Computed values

Within HSE06 hybrid DFT, C at the O position next to a Li interstitial defect in β-Ga2O3 (q = 0, S = 1/2, 4-fold coordinated O site with a mean Ga–O distance of 2.01 Å, approximate C1 symmetry) (remark: this charge is never the stable one) is found to have a total net spin on carbon atoms of 0.68 electrons, a total net spin on gallium atoms of 0.11 electrons, a total net spin on lithium atoms of 0.00 electrons and a total net spin on oxygen atoms of 0.21 electrons.
Within r2SCAN on HSE06 geometries, Ge on a lattice site next to a C self-interstitial in cubic diamond (C) (-1 charge state, S = 1/2, symmetry close to Cs) is found to have a total net spin on carbon atoms of 1.00 electrons and a total net spin on germanium atoms of 0.00 electrons.